Simulation summary

CCSD(T)//ωB97X-D3(BJ) predicts that the Be–Cl bond in gas-phase BeCl (remark: not checked against measurements) has a 0 K bond dissociation energy of 3.84 eV.

CCSD(T)//ωB97X-D3(BJ) gives the reaction IrO2Br(g) → IrOBr(g) + O(g) (remark: not checked against measurements; some of this molecule's thresholds have a large triples correction; spin-contaminated) a 0 K bond dissociation energy of 5.02 eV.

CCSD(T)//ωB97X-D3(BJ) predicts that the reaction SiF(NH2)(g) → Si(NH2)(g) + F(g) (remark: not checked against measurements) has a 0 K bond dissociation energy of 6.33 eV.

r2SCAN-D4//ωB97X-D3(BJ) predicts that the gas-phase dissociation SnF(dmamp) → Sn(dmamp) + F (dmamp: 1-dimethylamino-2-methyl-2-propoxo) (remark: not checked against measurements) has a 0 K bond dissociation energy of 5.50 eV.

PBE0-D3(BJ)//ωB97X-D3(BJ) gives the gas-phase dissociation ZrCl(NH2) → Zr(NH2) + Cl (remark: not checked against measurements; a ground state's spin is unsure) a 0 K bond dissociation energy of 5.35 eV.

ωB97M-V//ωB97X-D3(BJ) predicts that the gas-phase dissociation ZnEt2(NHMe2) → ZnEt(NHMe2) + C2H5 (remark: not checked against measurements) has a 0 K bond dissociation energy of 2.93 eV.

B2GP-PLYP-D3(BJ)//ωB97X-D3(BJ) predicts that the gas-phase dissociation Ru(Me-amd)2(CO)2 → Ru(Me-amd)2(CO) + CO (Me-amd: N,N'-dimethylacetamidinato) (remark: not checked against measurements) has a 0 K bond dissociation energy of 1.95 eV.

B2GP-PLYP-D3(BJ)//ωB97X-D3(BJ) gives the gas-phase dissociation Zn(OH)(dmap) → Zn(OH) + dmap (dmap: 1-dimethylamino-2-propoxo) (remark: not checked against measurements) a 0 K bond dissociation energy of 4.39 eV.

ωB97M-V//ωB97X-D3(BJ) predicts that the gas-phase dissociation CH3C≡CH → CH2C≡CH + H (parent molecule: propyne) (remark: not checked against measurements) has a 0 K bond dissociation energy of 3.85 eV.

CCSD(T)//ωB97X-D3(BJ) gives the gas-phase dissociation SrI → Sr + I (remark: not checked against measurements; the neutral has a lower form) a 0 K bond dissociation energy of 2.76 eV.

CCSD(T)//ωB97X-D3(BJ) predicts that the gas-phase dissociation Ga(O)H → GaH + O (remark: not checked against measurements) has a 0 K bond dissociation energy of 4.41 eV.

CCSD(T)//ωB97X-D3(BJ) predicts that the reaction SbBr2(g) → SbBr(g) + Br(g) (remark: not checked against measurements) has a 0 K bond dissociation energy of 2.57 eV.

ωB97M-V//ωB97X-D3(BJ) gives the gas-phase dissociation InFCl → InCl + F (remark: not checked against measurements) a 0 K bond dissociation energy of 2.70 eV.

ωB97M-V//ωB97X-D3(BJ) predicts that the gas-phase dissociation AsCl2(NHtBu) → AsCl(NHtBu) + Cl (remark: not checked against measurements) has a 0 K bond dissociation energy of 3.33 eV.

B2GP-PLYP-D3(BJ)//ωB97X-D3(BJ) gives cleavage of the Ir(O2CH)2–O2CH bond in gas-phase Ir(O2CH)3 (remark: not checked against measurements) a 0 K bond dissociation energy of 3.50 eV.

r2SCAN-D4//ωB97X-D3(BJ) gives the reaction YF3(g) → YF2(g) + F(g) (remark: not checked against measurements) a 0 K bond dissociation energy of 6.64 eV.